DFT results

Crystal, Space group, Method, Density of states at the Fermi level [per eV per atom]
MoNiIr, Imm2, DFT (r2SCAN), 0.70
HfRh3B, Pm-3m, DFT (r2SCAN), 0.022
CaLaP, I4/mmm, r2SCAN+rVV10, 0.71
Mn11Pd21, P4/mmm, DFT (r2SCAN), 0.45